Calculated properties

According to r2SCAN+rVV10, cinnabar-type mercury(II) selenide (temperature: 300) has a c-axis phonon thermal conductivity κ$_{ph}$ at T = 300 K (Boltzmann transport equation, r²SCAN meta-GGA) of 0.83 W m⁻¹ K⁻¹. In experiments on HgSe (F-43m), the thermal conductivity is 0.01 W/(cm K) (300 K, lattice part). According to Boltzmann equation in r2SCAN, spinel Al$_5$CuS$_8$ (temperature: 300) has an avg. lattice thermal conductivity (LTC) at 300 K with the r2SCAN meta-GGA of 7.9 W m⁻¹ K⁻¹, a 300 K lattice thermal conductivity (LTC) in the lowest-κ direction from r2SCAN Boltzmann transport calculations of 7.90 W m⁻¹ K⁻¹, a κ$_L$,max/κ$_L$,min at 300 K (r2SCAN, BTE) of 1.00, a mean relative phonon linewidth at 300 K (BTE, r2SCAN) of 1.60 % and a fraction of the phonon thermal conductivity carried by interband tunneling at 300 K (r2SCAN BTE) of 5.49 %. According to r2SCAN+rVV10, SnGeS2 (space group Cmcm) has a total magnetic moment per atom of 0.00 μB per atom. According to Boltzmann equation in r2SCAN, Zn$_2$PtO$_4$ (zinc platinum oxide) (space group P4$_1$22) (temperature: 300) has an avg. lattice thermal conductivity (LTC) at 300 K with the r2SCAN meta-GGA of 19.3 W m⁻¹ K⁻¹, a 300 K lattice thermal conductivity (LTC) in the lowest-κ direction from r2SCAN Boltzmann transport calculations of 18.55 W m⁻¹ K⁻¹, a κ$_L$,max/κ$_L$,min at 300 K (r2SCAN, BTE) of 1.12, a mean relative phonon linewidth at 300 K (BTE, r2SCAN) of 1.46 % and a fraction of the phonon thermal conductivity carried by interband tunneling at 300 K (r2SCAN BTE) of 1.81 %.